Calculated properties

compound & symmetry & system & functional & remark & result & experiment \\
\hline
barium copper hafnium selenide (Ba$_{2}$Cu$_{2}$HfSe$_{5}$) & C2/m, No. 12 & - & r²SCAN+rVV10 & - & crystal density 6.58 g cm⁻³; formation energy with respect to competing phases -6 meV per atom; cohesive energy 4.80 eV atom⁻¹ & - \\
V$_{4}$C$_{3}$H & R-3m, No. 166 & - & r²SCAN & - & V/N 9 Å3/atom & - \\
tin telluride (Sn$_{2}$Te$_{3}$) & Pnma, No. 62 & - & r²SCAN & - & formation enthalpy -0.2 eV atom⁻¹ & - \\
Ba2Ni2Ga & R-3m & - & r²SCAN+rVV10 & the magnetic order is undecided & magnetization M 0.2 Bohr magnetons per atom & - \\
eta-Ta2N3 & Pnma & (100) surface & r²SCAN & - & work function φ 5.2 eV & - \\
yttrium molybdenum oxide (Y$_{4}$Mo$_{4}$O$_{11}$) & Pbam, No. 55 & - & r²SCAN & - & crystal density 6.36 g cm⁻³; formation energy with respect to competing phases -43 meV per atom; cohesive energy 6.65 eV atom⁻¹ & - \\
titanium molybdenum boride (TiMoB) & Cmcm, No. 63 & (010) facet & r²SCAN+rVV10 & - & surface energy γ 3.0 J m-2 & - \\
PbDy2Te4 & Pnma & - & r²SCAN+rVV10 & - & modulus of rigidity 20 GPa; modulus of elasticity 51 GPa & - \\
niobium telluride (Nb$_{5}$Te$_{4}$) & I4/m, No. 87 & - & LDA & - & formation enthalpy -0.4 eV atom⁻¹ & - \\
CsAgZrTe3 & P21/m & - & HSE06 & - & calculated energy band gap 0.7 eV & - \\
terbium iridium germanide (Tb$_{2}$Ir$_{2}$Ge) & C2/c, No. 15 & - & r²SCAN & - & bulk elastic modulus 128 GPa & - \\
perovskite yttrium chromite & - & - & r²SCAN & - & E$_{f}$(V_O) at the surface 4.54 eV & - \\
chalcopyrite magnesium germanium phosphide & - & - & r²SCAN & - & crystal density 2.99 g cm⁻³; formation energy with respect to competing phases 5 meV per atom; cohesive energy 3.50 eV atom⁻¹ & MgGeP2 (sphalerite, F-43m): density 2.92 g/cm³ (298 K, X-ray) \\
Rb7Na4LiCe4F24 & P1 & - & r²SCAN+U & - & crystal density 3.88 g cm⁻³; formation energy with respect to competing phases 61 meV per atom & - \\
MnAs$_{2}$O$_{6}$ & P-31m, No. 162 & - & r²SCAN+rVV10 & - & modulus of rigidity 78 GPa; modulus of elasticity 202 GPa & - \\
lanthanum iridium palladium germanide (La$_{2}$IrPd$_{3}$Ge$_{4}$) & P4mm, No. 99 & - & r²SCAN & - & calculated energy band gap 0.0 eV & - \\
SnPO$_{3}$F (tin(II) monofluorophosphate) & P2$_{1}$/c, No. 14 & - & HSE06 & - & calculated energy band gap 4.5 eV & - \\
rubidium sodium oxide (RbNaO) & P4/nmm, No. 129 & - & EOM-CCSD & - & average transition energy of the F-center absorption band at the EOM-CCSD level 3.78 eV; EOM-CCSD excitation energy of the lowest F-center sub-band 3.677 eV; F-centre absorption band splitting by equation-of-motion CCSD 0.16 eV & - \\
calcium copper oxide (CaCu$_{2}$O$_{2}$) & I4$_{1}$/amd, No. 141 & - & r²SCAN+U+rVV10 & - & modulus of rigidity 35 GPa; modulus of elasticity 95 GPa & - \\
MgHfO$_{3}$ (magnesium hafnate) & R-3, No. 148 & - & HSE06 & - & calculated energy band gap 6.8 eV & - \\
BaAlBO4 & P21/c & - & the study of doping limits (r²SCAN, against HSE06's band edges) & - & n-type doping limit below the CBM 0.46 eV & - \\
CeAuZn & Pnma & - & r²SCAN & the magnetic order is undecided & largest atom-resolved magnetic moment 1.01 μ_B; volume magnetization μ$_{0M}$ 0.00 T; magnitude of the spin polarisation of the Fermi-level density of states 0.00 %; FM stabilisation energy against the most favourable competing order 0.0 meV per magnetic atom & - \\
ordered Mg$_{0.8}$Zn$_{0.2}$Se & R3m, No. 160 & Li-for-Zn substitution & the study of a defect (r²SCAN+rVV10, against HSE06's band edges, with one trapped carrier's self-interaction removed) & - & ΔH$_{f}$ of the defect at E$_{F}$ = E$_{VBM}$ + E$_{g}$/2 in its most favorable growth limit 0.14 eV & - \\
In$_{27}$SbP$_{26}$ & F-43m, No. 216 & - & r²SCAN & - & r2SCAN-calculated ε$_{inf}$ 9.83 & - \\